Calculated properties

Formula  Symmetry  Theory  E_f [eV/atom]
triclinic C₁₂H₁₈Fe₃N₄O₁₈  No. 2  r2SCAN+U+rVV10  -0.89
GaGe2Si  I-42d  r2SCAN  0.10